Simulation summary

Calculations on the reaction Si-O + NH3 → Si-NH2 + H-O of one molecule with one Si-O bond in CaMgSi₂O₆ with an amorphous structure (at one 1.62 Å bond picked for a low transition state, with the attacked Si bonded to 4 O, and the leaving O to 1 Si, 2 Mg and 1 Ca at angles of 77°, 96° and 147° to the bond) with r²SCAN on r²SCAN+rVV10 geometries (remark: barely checked against measurements; a learned potential made the glass; other bonds change too; probably about 0.2 eV too low, to judge by coupled cluster on molecules; the search is unsure in glasses with a metal; the highest of 3 saddles; the attacked bond doesn't fully break) yield a ΔE‡ (relative to the separated gas molecule and glass) of 1.36 eV. Calculations on the recoil ejection of HfCl from the surface of initially bare monoclinic HfO2(-111), then modified (O replaced by 2 Cl: 1.5 per nm²) (kick along the outward normal to the group HfCl as a whole with ligands that it shared with its neighbours, which has 6 Hf-O, 1 Hf-Cl and 1 Cl-Hf bonds to the surface and whose Hf lies 2.49 Å below the highest atom, 1.31 nm² cell at 0 K, one trajectory after a recoil of 24.13 eV, the departing fragment being the kicked atoms with any ligands that hung on them, less any that have broken away) with r²SCAN molecular dynamics yield a magnetic moment within the departing fragment's atomic spheres at 12.79 fs of 0.00 Bohr magnetons, a magnetic moment within the departing fragment's atomic spheres at 23.01 fs of 0.00 Bohr magnetons, a magnetic moment within the departing fragment's atomic spheres at 35.84 fs of 0.00 Bohr magnetons, a magnetic moment within the departing fragment's atomic spheres at 49.49 fs of 0.00 Bohr magnetons, a magnetic moment within the departing fragment's atomic spheres at 64.42 fs of 0.00 Bohr magnetons and a magnetic moment within the departing fragment's atomic spheres at 79.08 fs of 0.00 Bohr magnetons. With harmonic transition-state theory on r²SCAN+rVV10//rev-vdW-DF2, we obtain for the reaction MoN(PF3)3* → Mo(PF3)3* + N* on Mo/N-terminated β-Mo2N(001) (remark: the same calculation in rev-vdW-DF2 missed its lab check on barriers) a log10(k_rev/s⁻¹) at 300 °C, per site at unit coverages of 8.9. With PBEsol on HSE06 geometries, we obtain for O on N's site next to Si on Al's site in wurtzite AlN (space group P63mc) (charge -1, spin 1/2, about Cs symmetry, nucleus: O with 3 Al at 1.75 to 1.82 Å, part of the defect, 2.73 Å from the atom with the most spin) an isotropic part of the ¹⁷O hyperfine tensor of 5.04 MHz, a ¹⁷O anisotropic hfi parameter (A∥ − a)/2 of -3.43 MHz, an eQV_zz/h at the ¹⁷O nucleus of 3.40 MHz and a net unpaired spin inside the atomic Voronoi polyhedron of 0.022 electrons. Calculations on an O atom (neighbours Zn at 1.97 Å (which has 4 O), Zn at 2.00 Å (4 O), In at 2.12 Å (6 O), Zn at 2.19 Å (5 O)) in amorphous In-Zn oxide (In:Zn = 1:2) (defect-free, quenched sample 3, 1 eV broadening, energy scale calibrated to ZnO's measured peak) with r²SCAN with a full core hole (remark: such values missed their lab check; a learned potential made the glass) yield a photon energy at which the O K-edge absorption cross section first reaches 0.25 Mb of 531.63 eV, an intensity-weighted mean energy of the O K-edge absorption (528–548 eV) of 538.50 eV, an O K-edge XANES peak energy (peak 1 of 4) of 533.3 eV, a photon energy of O K-edge absorption peak 2 of 4 of 536.5 eV, a hν at O K-edge XAS peak 3 of 4 of 538.9 eV and an energy of the 4th of 4 peaks in the oxygen K-edge X-ray absorption spectrum of 543.7 eV. With DFT (PBEsol), we obtain for the band of the symmetric Ru-C stretch of C bonded to O and Ru (mixed with the skeletal bend at CH bonded to two C and Ru; skeletal bend at C bonded to O and Ru; one mode per cell) at the reacting site after the step Ru(chd)(CO)3 → Ru(chd)(CO)2* + CO (chd = 1,3-cyclohexadiene) on α-cristobalite SiO₂(101) with a single-silanol density of 4.9 nm⁻² (cell area 1.6 nm²) (remark: the product may have lower forms) a bond length averaged over the stretching bonds of 1.860 Å. Calculations on the ligand transfer F* + Zn(C2H5)2 → C2H5* + ZnF(C2H5), which hands C2H5 to a top Al atom (originally bonded to 5 F) on α-AlF₃(011̄2) at the pentacoordinated surface site (1.92 nm² surface cell) with HSE06-D3(BJ)//r²SCAN+rVV10 (remark: r2SCAN+rVV10 missed its lab check on barriers; a lower path may exist) yield an activation barrier relative to the adsorbed state of 0.67 eV, an apparent activation barrier relative to the separated reactants of -0.55 eV and a reverse activation barrier relative to the adsorbed products of 0.05 eV. Calculations on an O atom (bonded to 1 Ga and 3 Zn at 1.90 to 2.12 Å) in amorphous In-Ga-Zn oxide (In:Ga:Zn = 1:3:6) (defect-free, quenched sample 7) with HSE06 on r²SCAN geometries (remark: such values missed their lab check; a learned potential made the glass) yield a nuclear quadrupole coupling constant C_Q of ¹⁷O of 1.34 MHz.